DFT results

At the PBEsol level, 3C-silicon carbide (remark: doubtful: it includes the strain energy of another functional's geometry) shows a total-energy difference E − E_Cm of -718.7 meV/atom.

At the PBE level, wurtzite GeC [P63mc] shows a total-energy difference E − E_Cm of -341.4 meV/atom.

According to r2SCAN+rVV10, ordered In₀.₅Ga₀.₅Se [P4/ncc] (remark: doubtful: it includes the strain energy of another functional's geometry) has a total-energy difference E − E_Cm of 20.70 meV/atom.

According to r²SCAN, ordered Mg₀.₅Zn₀.₅O [R3̄m] has a total-energy difference E − E_Cm of -3.41 meV/atom.